DFT results

Q: What does HSE06 give for half-Heusler VRuSb?
A: The computed min. direct gap is 1.74 eV.